First-principles data

## BrGaS (Pmn2_1)
LDA results
lowest optical phonon at the zone centre (negative if imaginary): 41.84 cm⁻¹